DFT results

Crystal, Symmetry, Case, Theory, Remark, Calculated band-gap energy [eV]
CsInTlBi, R3m, on the lattice of CsLiTlBi, HSE, -, 0.37
Mn2FePtNi8, Cm, +0.8% biaxial strain in the (100) plane, r²SCAN, -, 0.00
Hg4Sr2Ba, "Immm, no. 71", -, HISS, -, 0.00
HfCo2NiO6, "R3, no. 146", under biaxial strain of +2.4% in the (0001) plane, HISS, -, 3.64
TiWCSi, R3m, -, N12-SX, -, 0.00
anti-Ruddlesden–Popper Ca4As2O, I4/mmm, -, GW (G₀W₀@r²SCAN), -, 2.44
C5H5NS3, "P-1, no. 2", -, HSE06+D3(BJ), -, 2.75
TiHfS2Se2, "Cm, no. 8", -, HSE, -, 0.74
CaCdC2O6, R-3, on the lattice of CaMgC2O6, DD-r²SCANH, -, 8.24
Al4InAs4Sb, "I-4m2, no. 119", same cell size and shape as GaAl4As4Sb, SCAN, -, 1.30
PdRuHf2As2, "I-42d, no. 122", -, HSE03, -, 0.76
CdPb3Se2Te2, R3m, -, r²SCAN, -, 0.82
Mn2CdSSe2, "Imm2, no. 44", -, PBEsol+DMFT, not the ground state, 1.74
CdLi4As2, R-3m, -, DFT-LDA, -, 0.00
Al2In, "P-3m1, no. 164", -, r²SCAN, -, 0.00
Mg2GeS4, "P-3m1, no. 164", same cell size and shape as Mg2SiS4, TASK, -, 3.04